First-principles data

Calculations on Tl3GeF7 (P4/mbm) ((001) plane strained biaxially by +1.6%) with r²SCAN yield a direction-averaged hole mass m_h (harmonic mean) of 1.220 m_0, a strain energy per atom of 0.631 meV atom⁻¹ and an average of the two in-plane principal stresses (tension taken as positive) of 0.650 GPa.
Calculations on L12 Sn3La (Pm-3m) with WC yield an average electron speed at the Fermi level of 6.221 10⁵ m/s.
Calculations on Hg5Se4Te (I-4m2) (ε_[001] = -1%, uniaxial) with GGA-PBEsol yield a strain energy per atom of 0.184 meV atom⁻¹ and a σ_uniaxial (tensile > 0) of -0.188 GPa.
Calculations on Ge2In2STe4 (Cm) with GGA-PBE yield a mean bond length between the In site and its 6 nearest neighbours of 2.982 Å.
Calculations on cubic AlLaO3 ((001) plane strained biaxially by +0.8%) with GGA-PBEsol (remark: doubtful) yield a direction-averaged hole mass m_h (harmonic mean) of 0.882 m_0.
Calculations on ZnCdO2 (Cm) (Cm-type order, 44% pairs of dissimilar atoms) with revPBE (remark: doubtful: it includes the strain energy of another functional's geometry) yield a total energy with respect to the Cm configuration with 61% unlike-atom pairs of 20.43 meV atom⁻¹.
Calculations on TiSiO4 (P-6m2) (ε_[11-20] = -0.5%, uniaxial) with GGA-PBE yield a lowest Γ-point phonon frequency excluding acoustic modes (imaginary reported as negative) of -33.87 cm^-1, an average high-frequency dielectric constant of 2.593 and a n_avg (long-wavelength limit, mean over directions) of 1.610.
With PBE+D3(BJ), we obtain for V4S3Se2Te3 (P3m1) (on the lattice of Mo4S3Se2Te3) an electronic DOS in a window of about ±0.4 eV centered on the Fermi energy of 0.608 states/eV per atom, a spin polarization P close to the Fermi level of -25.59 % and a highest spin magnetic moment among all atomic sites of 0.878 μ_B.
With PET-OMat-S (machine-learned potential), we obtain for cubic AlP (-3% (110) biaxial strain, out-of-plane dimension fixed) a strain energy per atom of 24.46 meV atom⁻¹ and an average of the two in-plane principal stresses (tension taken as positive) of -6.631 GPa.
Calculations on cubic perovskite YAlO3 (Pm-3m) with optB88-vdW yield a C44 of 155.1 GPa.
With r²SCAN, we obtain for TiSnSe4 (Imma) an electronic DOS in a window of about ±0.4 eV centered on the Fermi energy of 0.257 states/eV per atom.
With GGA-PBE, we obtain for a sheet of GaS a calculated smallest valence-to-conduction band gap at the same k-point of 2.513 eV.